Calculated properties

Crystal  Space group  Method  K0 [GPa]
cubic MnTl2Br6  Fm-3m, #225  PBEsol  21
orthorhombic ordered CdS0.4Te0.6  Imm2, #44  PBEsol  47
monoclinic Ni4MnGe  C2/m, #12  PBEsol  201
rhombohedral CuGePS  R3m, #160  SevenNet-l3i5 (machine-learned potential)  73
Pb4Sn2Mg2Te3S5  P1  PET-OMAD-S (machine-learned potential)  29
hexagonal MoNb5C6  P-62m, #189  HSE06  308
orthorhombic BiPd2Sr  Pna2_1, #33  PET-OMAD-S (machine-learned potential)  74
tetragonal Co5TaTi4  P4/mmm, #123  PET-OMat-S (machine-learned potential)  159
Zr6ON3  R3  MACE-MPA-0 (machine-learned potential)  195
orthorhombic Zn3LaSi  Fmm2, #42  HSE06  79
orthorhombic BaLi2AsP  Fmm2, #42  r2SCAN  44
InGa2Al2P5  Cm  MACE-MPA-0 (machine-learned potential)  85
trigonal PdCo2La6  P-31m, #162  PBEsol  22
orthorhombic ZnAu3Y3Mg2  Amm2, #38  PET-OMat-S (machine-learned potential)  70
rhombohedral Tl2SrO2  R-3m, #166  rVV10  40
ScFeSi  P4/nmm  PBEsol  124